According to HSE06 (relaxed in HSE06), Cl on O's site in amorphous InGaZnO4 (cooled at 270 K/ps) (at an O site originally bonded to Zn at 1.89 Å, Zn at 1.95 Å, Zn at 2.10 Å, In at 2.17 Å) (remark: a learned potential made the glass; not checked against measurements; one site in one model; includes a lasting rearrangement of the glass) has a Fermi level, counted upwards from the conduction band minimum, at which the ion takes two electrons and parts into a neutral O vacancy and a distant ion (charge +1) of 0.80 eV.